Sr4Zr3TiO12 (P-1), Al on Ti's site by HSE06 => transition level above valence band (+1/-1) 0.93 eV, transition level below conduction band (+1/-1) 3.31 eV
YF3 (Pnma), Ag migration by the interstitial mechanism, orthorhombic, charge 0, unpaired electrons: 1 by HSE06 => migration barrier (along [0 1 0]) 0.53 eV